First-principles data

When H GB diffusion in fcc Al (along the Σ3(111)[1-10] STGB) is calculated with GGA-PBEsol (remark: the same calculation in r2SCAN missed its lab check), the [1-10] diffusion activation energy, migration plus any defect formation is 0.20 eV, the [11-2] diffusion activation energy, migration plus any defect formation is 0.20 eV, the activation energy difference relative to bulk diffusion, along the easiest direction is 0.03 eV and the Ea,gb(min) − Ea,bulk + ΔE_seg is -0.02 eV. When Ir diffusion along the coincidence interface of Rh(111) with Ti-terminated TiN(111) (matched at 16:13 surface cells, rotated by 13.9°, TiN strained by -0.4% and -0.4%) is calculated with GGA-PBEsol (remark: the same calculation in r2SCAN missed its lab check; an idealized interface; metastable, as the host can rebuild around the defect), the [-101] diffusion activation energy, migration plus any defect formation is 3.68 eV, the [1-21] diffusion activation energy, migration plus any defect formation is 3.68 eV, the activation energy difference relative to bulk diffusion, along the easiest direction is -0.77 eV and the Ea,gb(min) − Ea,bulk + ΔE_seg is -0.80 eV. When N diffusion in bulk bcc Ta is calculated with RPBE (remark: the same calculation in r2SCAN missed its lab check), the Qd, including any defect formation is 1.39 eV. When migration of Sb atoms through the bulk rhodium lattice is calculated with RPBE (remark: the same calculation in r2SCAN missed its lab check), the Qd, including any defect formation is 3.11 eV. We ran r²SCAN on B diffusion along a Σ9 symmetric tilt grain boundary in bcc W with (221) boundary plane and [1-10] tilt axis (remark: this method missed its lab check) and found that its [1-10] diffusion activation energy, migration plus any defect formation is 1.29 eV, its [11-4] diffusion activation energy, migration plus any defect formation is 2.48 eV, its activation energy difference relative to bulk diffusion, along the easiest direction is -0.41 eV and its Ea,gb(min) − Ea,bulk + ΔE_seg is -3.88 eV. When Zn diffusion along the (20-21)[1-210] symmetric tilt grain boundary in hcp Ru is calculated with GGA-PBEsol (remark: the same calculation in r2SCAN missed its lab check), the [1-210] diffusion activation energy, migration plus any defect formation is 3.29 eV, the [10-1-4] diffusion activation energy, migration plus any defect formation is 4.76 eV, the activation energy difference relative to bulk diffusion, along the easiest direction is -1.70 eV and the Ea,gb(min) − Ea,bulk + ΔE_seg is -2.44 eV. When migration of Si atoms through the bulk iridium lattice is calculated with GGA-PBEsol (remark: the same calculation in r2SCAN missed its lab check), the Qd, including any defect formation is 3.61 eV. When migration of Zn atoms through the bulk copper lattice is calculated with GGA-PBEsol (remark: the same calculation in r2SCAN missed its lab check), the Qd, including any defect formation is 2.01 eV.